DFT results

1. TaN (P6̄2m): r²SCAN root-mean-square band velocity at EF 7.48 10⁵ m/s, a-axis plasma energy ħω_p 3.26 eV, b-axis plasma frequency 3.26 eV, intraband plasma frequency for c-axis polarisation 3.21 eV
2. BaPdSn (P2₁/c): r²SCAN root-mean-square band velocity at EF 4.47 10⁵ m/s, a-axis plasma energy ħω_p 2.40 eV, b-axis plasma frequency 1.69 eV, intraband plasma frequency for c-axis polarisation 2.24 eV
3. Cu₃Sn (Cmcm): r²SCAN root-mean-square band velocity at EF 9.53 10⁵ m/s, a-axis plasma energy ħω_p 6.41 eV, b-axis plasma frequency 5.76 eV, intraband plasma frequency for c-axis polarisation 7.06 eV
4. Li₂CoIn₈ (P4/mmm): r²SCAN root-mean-square band velocity at EF 7.19 10⁵ m/s, a-axis plasma energy ħω_p 5.08 eV, b-axis plasma frequency 5.08 eV, intraband plasma frequency for c-axis polarisation 3.67 eV